Computed values

cubic boron nitride, complex formed by a S-for-N substitution and a C-for-N substitution, charge +1, spin 1/2, about Cs symmetry, nucleus: B with 2 N at 1.52 Å, 1 C at 1.57 Å and 1 S at 1.81 Å, 1.57 Å from the atom with the most spin | DD-PBE0 on HSE06 geometries | isotropic component of the boron-11 hyperfine interaction 16.0 MHz | ¹¹B anisotropic hyperfine constant b (A∥ = a + 2b) 5.65 MHz | e²qQ/h for ¹¹B 1.81 MHz | spin density integrated over the atom's Voronoi cell 0.043 electrons